Computed values

When SnGe₃S₂Se₂ (#160) (under biaxial strain of -1.5% in the (0001) plane, other dimensions fixed) is calculated with PET-OMat-S (machine-learned potential), the strain energy is 3.346 meV per atom and the half-trace of the in-plane stress tensor (compression negative) is -1.553 GPa.

We ran PBEsol+D3(BJ) on GaSnAgF₆ (#143) (under biaxial strain of +3% in the (0001) plane, other dimensions fixed) (remark: doubtful: this method may have relaxed the cell to another structure than the given one) and found that its strain energy is 9.478 meV per atom and its half-trace of the in-plane stress tensor (compression negative) is 3.283 GPa.

When cesium hexafluoroaurate(V) (#148) (biaxial ε_∥ = -3%, (10-10) plane) is calculated with r2SCAN+D3(BJ)-ATM, the strain energy is 4.087 meV per atom and the half-trace of the in-plane stress tensor (compression negative) is -1.339 GPa.

When brookite titanium(IV) oxide (#61) (+2.25% [100]/[001] shear strain) is calculated with GFN1-xTB (tight binding), the strain energy is 1.022 meV per atom and the σ_shear is 1.507 GPa.

We ran DFT (PBEsol) on AlN (Fm-3m) (-1.2% biaxial strain in the (001) plane) and found that its strain energy is 3.892 meV per atom and its half-trace of the in-plane stress tensor (compression negative) is -6.436 GPa.

When AlIn₃As₂Sb₂ (#35) (ε_[010] = -0.5%, uniaxial) is calculated with DFT (PBEsol), the strain energy is 0.167 meV per atom and the uniaxial stress (+ tensile, − compressive) is -0.335 GPa.

When ZnBeSe₂ (#115) (ε_[001] = -1%, uniaxial) is calculated with r2SCAN meta-GGA, the strain energy is 0.418 meV per atom and the uniaxial stress (+ tensile, − compressive) is -0.743 GPa.

We ran r2SCAN meta-GGA on Cu (Fm-3m) (+5.4% shear strain between [001] and [110]) (remark: doubtful) and found that its strain energy is 9.567 meV per atom.

When CsK3AuCl3 (Pm-3m) (-1.5% biaxial strain in the (111) plane) is calculated with r2SCAN meta-GGA, the strain energy is 1.005 meV per atom and the half-trace of the in-plane stress tensor (compression negative) is -0.298 GPa.

We ran DFT-LDA on CdCuAgSiTe₄ (#82) (biaxial ε_∥ = +2%, (110) plane) and found that its strain energy is 6.292 meV per atom and its half-trace of the in-plane stress tensor (compression negative) is 1.809 GPa.

When Ag₂Cs₃Cl₂Br₃ (#139) (ε_[110] = +1%, uniaxial) is calculated with rev-vdW-DF2, the strain energy is 0.388 meV per atom and the uniaxial stress (+ tensile, − compressive) is 0.328 GPa.

We ran r2SCAN+D3(BJ) on Y2In2Se5S (Cm) (-3% uniaxial strain along [001]) and found that its strain energy is 4.620 meV per atom and its uniaxial stress (+ tensile, − compressive) is -1.679 GPa.

When Al₃NAs₂ (#119) (ε_[110] = -0.75%, uniaxial) is calculated with DFT (PBEsol), the strain energy is 0.361 meV per atom and the uniaxial stress (+ tensile, − compressive) is -0.848 GPa.

When Hg₂Zn₂SeTe₃ (#156) (biaxial ε_∥ = -0.8%, (10-10) plane) is calculated with PET-MAD-S 1.6 (machine-learned potential), the strain energy is 0.865 meV per atom and the half-trace of the in-plane stress tensor (compression negative) is -0.594 GPa.

We ran DFT (PBEsol) on platinous sulfide (#84) (uniaxial [110] strain of -4.5%, laterally clamped) and found that its strain energy is 27.58 meV per atom and its uniaxial stress (+ tensile, − compressive) is -12.08 GPa.

We ran r2SCAN meta-GGA on ordered BaSe₀.₂₅Te₀.₇₅ (#47) (under biaxial strain of -2.4% in the (001) plane, other dimensions fixed) and found that its strain energy is 12.46 meV per atom and its half-trace of the in-plane stress tensor (compression negative) is -2.074 GPa.